At the DFT-PBEsol level, the (110) surface of Pd2InAl in P4/mmm (8.6 Å film) shows a WF of 4.67 eV.

At the hybrid DFT (HSE06) level, trigonal Ti3TaGa2C2(11-20) surface in P3m1, no. 156 (6.1 Å film) shows a WF of 3.23 eV.

At the DFT (r2SCAN) level, hexagonal Cu3Zn(10-10) surface in P63/mmc, no. 194 (8.8 Å film) shows a WF of 4.67 eV.

At the DFT (LDA) level, trigonal Ni2ZnAl2(0001) surface in P-3m1, no. 164 (9.7 Å film) shows a WF of 4.32 eV.

According to hybrid DFT (HSE06), the (100) surface of ScPd2Cu in I4/mmm (8.0 Å film) has a WF of 3.86 eV.

At the DFT-PBEsol level, orthorhombic Fe7Co(110) surface in Fmmm, no. 69 (9.9 Å film) (remark: doubtful) shows a WF of 5.34 eV.

At the hybrid DFT (HSE06) level, rhombohedral Be6NiZn(11-20) surface in R-3m, no. 166 (7.3 Å film) shows a WF of 5.03 eV.

According to DFT-PBEsol, a (110) film of Ta8Zn (about 14 Å thick) has a WF of 4.91 eV.